crystal	symmetry	case	method	remark	result
half-Heusler HfNiSn	F-43m	-	revPBE	-	softest optical mode frequency at q = 0 (negative if unstable) 162.8 cm-1
AlB5N6	#38	at 4 GPa	rev-vdW-DF2	-	calculated smallest direct gap 3.059 eV
WO3	#221	-1.5% uniaxial strain along [111]	PBE	-	softest optical mode frequency at q = 0 (negative if unstable) -296.6 cm-1
HfZrIr6B	#99	-	PBE	-	calculated bandgap 0.0 eV
BaSi	#63	at 1.5 GPa	PBEsol	doubtful	avg. Fermi velocity vF 2.962 10⁵ m/s
LaSbIn2O6	#164	-	PBEsol	-	length of lattice vector a 3.742 Å; lattice parameter c 12.38 Å; mass density 6.483 g/cm^3; mean NN distance 2.167 Å; minimum first-shell distance around In 2.097 Å; maximum first-shell bond length around indium 2.160 Å
PtAg	P-6m2	+2.25% uniaxial strain along [0001], other dimensions held	PBEsol	-	mean NN distance 2.757 Å; minimum first-shell distance around Pt 2.757 Å; maximum first-shell bond length around platinum 2.905 Å
AlBAs2	-	sheet	PBEsol	-	calculated smallest direct gap 1.549 eV
InAl5P6	P3m1	-	PBEsol	-	single-crystal elastic constant C13 43.90 GPa; single-crystal elastic constant C33 166.4 GPa; single-crystal elastic constant C44 33.79 GPa; Poisson's ratio from the Hill-averaged bulk and shear moduli 0.285; Vickers hardness HV from an empirical formula 6.276 GPa; longitudinal acoustic velocity (polycrystalline average) 6.980 km/s
MgBi2TiO6	R-3	+1% biaxial strain in the (0001) plane	HSE06	-	calculated smallest direct gap 3.705 eV
ZrAl3	#221	on the lattice of RhAl3	PBE	-	mean NN distance 2.739 Å; mean distance d_avg of the 12 nearest atoms from the Zr site 2.739 Å
NbWS2Se2	-	ultrathin sheet, -0.75% biaxial strain in its plane	CHGNet 0.3.0 (machine-learned potential)	-	strain energy per atom 0.823 meV per atom; mean in-plane 2D stress (positive = tensile) -0.444 N/m